Computed values

Crystal; Space group; Case; Theory; Remark; Result
polar orthorhombic zirconium(IV) oxide; -; strained +3% in shear between [010] and [100]; HSE06; -; "mean nearest-neighbour distance 2.061 angstrom; shortest Zr–neighbor distance in the first coordination shell 2.027 angstrom; longest Zr–neighbour distance in the first coordination sphere 2.288 angstrom"
CsCrSb₂S₇; C2; UUD spin structure; PBEsol; -; mean nearest-neighbour distance 2.467 angstrom
Ti2InAl; P4/mmm; +1.6% biaxial strain in the (100) plane, other dimensions held; r2SCAN; -; "mean nearest-neighbour distance 2.851 angstrom; shortest In–neighbor distance in the first coordination shell 2.895 angstrom; longest In–neighbour distance in the first coordination sphere 3.085 angstrom"
Ag₅Sn; R32; -; r2SCAN; doubtful; mean nearest-neighbour distance 2.943 angstrom
Cs₃Tl₂GaO₆; C2/m; +1.5% biaxial strain in (010), no Poisson relaxation; HSE06; -; "mean nearest-neighbour distance 2.369 angstrom; shortest Cs–neighbor distance in the first coordination shell 2.982 angstrom; longest Cs–neighbour distance in the first coordination sphere 3.458 angstrom"
Ti₆NbAl₅; P2/m; strained +1.5% in shear between [100] and [010]; r2SCAN; -; "mean nearest-neighbour distance 2.767 angstrom; shortest Al–neighbor distance in the first coordination shell 2.758 angstrom; longest Al–neighbour distance in the first coordination sphere 3.027 angstrom"
γ-dinickel orthosilicate; -; +3% biaxial strain in (001), no Poisson relaxation; r2SCAN; -; "mean nearest-neighbour distance 1.791 angstrom; shortest Ni–neighbor distance in the first coordination shell 2.070 angstrom; longest Ni–neighbour distance in the first coordination sphere 2.128 angstrom"
Co₆PtPd; P4/mmm; [110] axis strained by +3.6%, remaining dimensions unchanged; PBEsol; -; "mean nearest-neighbour distance 2.545 angstrom; shortest Pt–neighbor distance in the first coordination shell 2.545 angstrom; longest Pt–neighbour distance in the first coordination sphere 2.637 angstrom"
Ni₂Cu₅; C2/c; in the Pd₂Cu₅ lattice; r2SCAN; -; "mean nearest-neighbour distance 2.567 angstrom; mean bond length between the Ni site and its 12 nearest neighbours 2.603 angstrom"
BaBi₂S₄; Cmcm; in the SrBi₂S₄ lattice; r2SCAN; -; "mean nearest-neighbour distance 2.780 angstrom; mean bond length between the Ba site and its 6 nearest neighbours 3.125 angstrom"
AlGa₂; I4/mmm; in the InGa₂ lattice; r2SCAN; -; "mean nearest-neighbour distance 2.976 angstrom; mean bond length between the Al site and its 12 nearest neighbours 3.031 angstrom"
Sc₅InN₆; P4/mmm; -3% biaxial strain in (001), no Poisson relaxation; r2SCAN; -; "mean nearest-neighbour distance 2.198 angstrom; shortest N–neighbor distance in the first coordination shell 2.198 angstrom; longest N–neighbour distance in the first coordination sphere 2.364 angstrom"
Pd₂CuAuZn; Cmcm; in the Pd₂AgAuZn lattice; r2SCAN; -; "mean nearest-neighbour distance 2.698 angstrom; mean bond length between the Cu site and its 12 nearest neighbours 2.851 angstrom"
Sc₆P₄SeS; C2; in the Sc₆As₄SeS lattice; r2SCAN; -; "mean nearest-neighbour distance 2.665 angstrom; mean bond length between the P site and its 6 nearest neighbours 2.695 angstrom"
Pb2ZnS2Se; Cmc21; -1.5% biaxial strain in the (001) plane, other dimensions held; r2SCAN; -; "mean nearest-neighbour distance 2.458 angstrom; shortest Pb–neighbor distance in the first coordination shell 2.657 angstrom; longest Pb–neighbour distance in the first coordination sphere 3.524 angstrom"
pyrite-type platinic oxide; -; +2.4% biaxial strain in (111), no Poisson relaxation; r2SCAN; -; "mean nearest-neighbour distance 2.039 angstrom; shortest O–neighbor distance in the first coordination shell 2.033 angstrom; longest O–neighbour distance in the first coordination sphere 2.063 angstrom"
CaPtN; P4₂/mmc; in the BaPtN lattice; r2SCAN; -; "mean nearest-neighbour distance 2.240 angstrom; mean bond length between the Ca site and its 4 nearest neighbours 2.859 angstrom"
palmierite-type Ba₃Nb₂O₈; R-3m; +1% biaxial strain in (0001), no Poisson relaxation; r2SCAN; -; "mean nearest-neighbour distance 2.034 angstrom; shortest Ba–neighbor distance in the first coordination shell 2.577 angstrom; longest Ba–neighbour distance in the first coordination sphere 2.796 angstrom"
BaVI₄; P2/m; UUD spin structure; rev-vdW-DF2; -; mean nearest-neighbour distance 2.975 angstrom
Na₄Cd₄P₂BiSb; Pm; strained +3.38% in shear between [100] and [010]; PBEsol; -; "mean nearest-neighbour distance 2.775 angstrom; shortest Bi–neighbor distance in the first coordination shell 2.932 angstrom; longest Bi–neighbour distance in the first coordination sphere 3.035 angstrom"
CrPt₅; Pm; [010] axis strained by +2.4%, remaining dimensions unchanged; PBEsol; -; "mean nearest-neighbour distance 2.677 angstrom; shortest Pt–neighbor distance in the first coordination shell 2.630 angstrom; longest Pt–neighbour distance in the first coordination sphere 2.892 angstrom"
Al₅As₄Sb; Imm2; +3.6% biaxial strain in (001), no Poisson relaxation; HSE06; -; "mean nearest-neighbour distance 2.534 angstrom; shortest Al–neighbor distance in the first coordination shell 2.511 angstrom; longest Al–neighbour distance in the first coordination sphere 2.706 angstrom"
NiNb₂S₄Se₂; C2/m; strained +3.6% in shear between [001] and [010]; r²SCAN+D3(BJ); -; "mean nearest-neighbour distance 2.338 angstrom; shortest S–neighbor distance in the first coordination shell 2.172 angstrom; longest S–neighbour distance in the first coordination sphere 2.597 angstrom"
HfTi2VN4; Cm; on the lattice of HfZr2VN4; PBEsol; -; "mean nearest-neighbour distance 2.198 angstrom; mean bond length between the Ti site and its 6 nearest neighbours 2.211 angstrom"
Sr₂AuHg₃; Imm2; in the Sr₂AuZn₃ lattice; r2SCAN; -; "mean nearest-neighbour distance 2.838 angstrom; mean bond length between the Hg site and its 3 nearest neighbours 2.612 angstrom"
CoAl₂; I4/mmm; in the RuAl₂ lattice; r2SCAN; -; "mean nearest-neighbour distance 2.565 angstrom; mean bond length between the Co site and its 14 nearest neighbours 2.774 angstrom"
La2BiSbO6; R3; on the lattice of Y2BiSbO6; r2SCAN; -; "mean nearest-neighbour distance 2.151 angstrom; mean bond length between the La site and its 6 nearest neighbours 2.436 angstrom"
Ga₅Sb₂AsTe₃; Pmm2; in the Ga₅Sb₂AsSe₃ lattice; r2SCAN; -; "mean nearest-neighbour distance 2.514 angstrom; mean first-shell distance ⟨R⟩ for the Te site 2.602 angstrom"
AlPb₂TaO₆; I4/m; in the ScPb₂TaO₆ lattice; PBEsol; -; "mean nearest-neighbour distance 2.173 angstrom; mean bond length between the Al site and its 6 nearest neighbours 2.009 angstrom"
Ga7P2As3Sb2; R3m; on the lattice of In7P2As3Sb2; r2SCAN; -; "mean nearest-neighbour distance 2.612 angstrom; mean bond length between the Ga site and its 4 nearest neighbours 2.678 angstrom"
WHfS₂Te₂; P-3m1; in the WMoS₂Te₂ lattice; r²SCAN+D3(BJ); -; "mean nearest-neighbour distance 2.660 angstrom; mean bond length between the Hf site and its 6 nearest neighbours 2.881 angstrom"
In₂SnS₄; Cmcm; in the Sc₂SnS₄ lattice; r2SCAN; -; "mean nearest-neighbour distance 2.615 angstrom; mean bond length between the In site and its 6 nearest neighbours 2.625 angstrom"